DFT results

We ran DFT (PBEsol) on BaSrSn3O8 (Cm) and found that its volume is 15.5 Å³ per atom.